Computed values

Within MACE-MPA-0 (machine-learned potential), Co2NiCu2Al5 [Cm] is found to have an average volume per atom of 13.3 Å³/atom.
ZrCoGe2 [P4/nmm, tetragonal] was studied in MACE-MPA-0 (machine-learned potential), where its average volume per atom equals 16.2 Å³/atom.
Al5N2PAs2 [R3m, rhombohedral] (R3m ordering, 30% unlike pairs) was studied in r2SCAN, where its average volume per atom equals 17.0 Å³/atom.
Within r2SCAN, Cr4Mo3 [C2/m, monoclinic] (biaxial ε∥ = +0.75%, (001) plane) is found to have a distance from molybdenum to the furthest atom in its first coordination sphere of 3.021 Å and an εzz (z normal to the (001) plane) of -0.604 %.